With HSE06 hybrid DFT, we obtain for cubic Y<sub>3</sub>Au<sub>3</sub>Sb<sub>4</sub> in I-43d, no. 220 a calculated minimum vertical gap between the valence and conduction bands of 1.13 eV.

With r2SCAN+rVV10, we obtain for tetragonal Mg<sub>2</sub>ZnSb<sub>6</sub> in I4<sub>1</sub>22, no. 98 a volume per atom of 29.6 Å³ per atom.